First-principles data

Ga3 Ge4 Te4 Tl1 (space group Cm) was studied in r2SCAN+D3(BJ)-ATM+SOC (remark: doubtful: it includes the strain energy of another functional's geometry), where its ΔEf equals -0.21 eV per atom.